Computed values

[r²SCAN] Sr6N3H2I (space group P-3m1): electron effective mass for density of states calculations = 1.9 m_e, conduction-band effective DOS at room temperature = 6.4e+19 per cm³, ΔE to next CB = 0.07 eV, effective mass (holes) = 18 m_e, valence band DOS mass = 31 m_e, hole effective density of states (Nv) at room temperature = 4.2e+21 per cm³
[r²SCAN] BiBa3KO6 (space group R-3c): electron effective mass for density of states calculations = 0.58 m_e, conduction-band effective DOS at room temperature = 1.1e+19 per cm³, ΔE to next CB = 0.63 eV, effective mass (holes) = 4.7 m_e, valence band DOS mass = 7.4 m_e, hole effective density of states (Nv) at room temperature = 5e+20 per cm³
[r²SCAN] Rb2TiSi6O15 (space group Cc): electron effective mass for density of states calculations = 21 m_e, conduction-band effective DOS at room temperature = 2.4e+21 per cm³, ΔE to next CB = 0.00 eV, effective mass (holes) = 10 m_e, valence band DOS mass = 12 m_e, hole effective density of states (Nv) at room temperature = 9.9e+20 per cm³
[r2SCAN+U] FeDyO3 (space group Pnma): electron effective mass for density of states calculations = 3.3 m_e, conduction-band effective DOS at room temperature = 1.5e+20 per cm³, splitting between the lowest CB and the next like-spin CB = 0.01 eV, effective mass (holes) = 2.8 m_e, valence band DOS mass = 3.3 m_e, hole effective density of states (Nv) at room temperature = 1.5e+20 per cm³
[r²SCAN] ZnPaF6 (space group Fm-3m): electron effective mass for density of states calculations = 5.2 m_e, conduction-band effective DOS at room temperature = 2.9e+20 per cm³, splitting between the lowest CB and the next like-spin CB = 0.20 eV, exchange splitting between the conduction band minima of the two spin channels = 0.32 eV, valence band DOS mass = 34 m_e, hole effective density of states (Nv) at room temperature = 4.9e+21 per cm³
[r2SCAN+U] CoCa2F7 (space group Pnma): electron effective mass for density of states calculations = 25 m_e, conduction-band effective DOS at room temperature = 3.2e+21 per cm³, splitting between the lowest CB and the next like-spin CB = 0.00 eV, effective mass (holes) = 28 m_e, valence band DOS mass = 23 m_e, hole effective density of states (Nv) at room temperature = 2.8e+21 per cm³
[r²SCAN] Nb5Cs3O14 (space group P31m): electron effective mass for density of states calculations = 4.1 m_e, conduction-band effective DOS at room temperature = 2.1e+20 per cm³, ΔE to next CB = 0.00 eV, effective mass (holes) = 7.8 m_e, valence band DOS mass = 13 m_e, hole effective density of states (Nv) at room temperature = 1.1e+21 per cm³
[r²SCAN] LiMoO6P (space group Pbcn): electron effective mass for density of states calculations = 4.6 m_e, conduction-band effective DOS at room temperature = 2.4e+20 per cm³, ΔE to next CB = 0.00 eV, effective mass (holes) = 3.8 m_e, valence band DOS mass = 4.5 m_e, hole effective density of states (Nv) at room temperature = 2.4e+20 per cm³
[r2SCAN+rVV10] Rb3GeS3 (space group C2/m): electron effective mass for density of states calculations = 1.2 m_e, conduction-band effective DOS at room temperature = 3.3e+19 per cm³, ΔE to next CB = 0.71 eV, effective mass (holes) = 1.8 m_e, valence band DOS mass = 2.8 m_e, hole effective density of states (Nv) at room temperature = 1.2e+20 per cm³
[r²SCAN] Ag5RbS3 (space group P-62c): electron effective mass for density of states calculations = 0.19 m_e, conduction-band effective DOS at room temperature = 2e+18 per cm³, ΔE to next CB = 0.70 eV, effective mass (holes) = 1.2 m_e, valence band DOS mass = 2.0 m_e, hole effective density of states (Nv) at room temperature = 7.2e+19 per cm³
[r2SCAN+rVV10] Al2Ba3Se6 (space group C2/c): electron effective mass for density of states calculations = 2.0 m_e, conduction-band effective DOS at room temperature = 6.9e+19 per cm³, ΔE to next CB = 0.04 eV, effective mass (holes) = 1.3 m_e, valence band DOS mass = 1.5 m_e, hole effective density of states (Nv) at room temperature = 4.4e+19 per cm³
[r²SCAN] Au2La4O9 (space group Pbcn): electron effective mass for density of states calculations = 2.6 m_e, conduction-band effective DOS at room temperature = 1e+20 per cm³, ΔE to next CB = 0.01 eV, effective mass (holes) = 3.2 m_e, valence band DOS mass = 4.6 m_e, hole effective density of states (Nv) at room temperature = 2.5e+20 per cm³